We ran HSE06 with spin-orbit coupling on BaIn2BiSb [P2/m] and found that its HSE06 band gap including spin–orbit coupling is 0.20 eV and its E_inv (HSE06, negative for inverted bands) is 0.22 eV.